Calculated properties

When HfNbSi [P-62m] is calculated with a learned potential, on a structure that the potential relaxed and DFT didn't, the V_MLIP (MLIP-relaxed geometry, not DFT-relaxed) is 17.55 Å³ per atom, the MLIP formation energy (MLIP-relaxed structure, no DFT relaxation) is -0.676 eV per atom and the MLIP energy above competing phases (MLIP-relaxed structure, no DFT relaxation) is 80 meV per atom.
We ran a learned potential, on a structure that the potential relaxed and DFT didn't on NbP5O15 [C2] and found that its V_MLIP (MLIP-relaxed geometry, not DFT-relaxed) is 13.52 Å³ per atom, its MLIP formation energy (MLIP-relaxed structure, no DFT relaxation) is -2.365 eV per atom and its MLIP energy above competing phases (MLIP-relaxed structure, no DFT relaxation) is 54 meV per atom.
When ScTcC2 [R-3m] is calculated with a learned potential, on a structure that the potential relaxed and DFT didn't, the V_MLIP (MLIP-relaxed geometry, not DFT-relaxed) is 10.65 Å³ per atom, the MLIP formation energy (MLIP-relaxed structure, no DFT relaxation) is -0.238 eV per atom and the MLIP energy above competing phases (MLIP-relaxed structure, no DFT relaxation) is 184 meV per atom.
We ran a learned potential, on a structure that the potential relaxed and DFT didn't on Lu7Y2Pd5Cu2 [P4mm] and found that its V_MLIP (MLIP-relaxed geometry, not DFT-relaxed) is 21.13 Å³ per atom, its MLIP formation energy (MLIP-relaxed structure, no DFT relaxation) is -0.662 eV per atom and its MLIP energy above competing phases (MLIP-relaxed structure, no DFT relaxation) is 16 meV per atom.
When KTl2 [P6_3/mmc] is calculated with a learned potential, on a structure that the potential relaxed and DFT didn't, the V_MLIP (MLIP-relaxed geometry, not DFT-relaxed) is 31.59 Å³ per atom, the MLIP formation energy (MLIP-relaxed structure, no DFT relaxation) is -0.134 eV per atom and the MLIP energy above competing phases (MLIP-relaxed structure, no DFT relaxation) is 21 meV per atom.
When HfWC2 [R-3m] is calculated with a learned potential, on a structure that the potential relaxed and DFT didn't, the V_MLIP (MLIP-relaxed geometry, not DFT-relaxed) is 11.19 Å³ per atom, the MLIP formation energy (MLIP-relaxed structure, no DFT relaxation) is -0.534 eV per atom and the MLIP energy above competing phases (MLIP-relaxed structure, no DFT relaxation) is 116 meV per atom.
We ran a learned potential, on a structure that the potential relaxed and DFT didn't on Pb3Bi4O3 [P21/m] and found that its V_MLIP (MLIP-relaxed geometry, not DFT-relaxed) is 26.57 Å³ per atom, its MLIP formation energy (MLIP-relaxed structure, no DFT relaxation) is -0.622 eV per atom and its MLIP energy above competing phases (MLIP-relaxed structure, no DFT relaxation) is 57 meV per atom.
We ran a learned potential, on a structure that the potential relaxed and DFT didn't on Pb3Bi2O3 [P2_1/m] and found that its V_MLIP (MLIP-relaxed geometry, not DFT-relaxed) is 24.29 Å³ per atom, its MLIP formation energy (MLIP-relaxed structure, no DFT relaxation) is -0.786 eV per atom and its MLIP energy above competing phases (MLIP-relaxed structure, no DFT relaxation) is 63 meV per atom.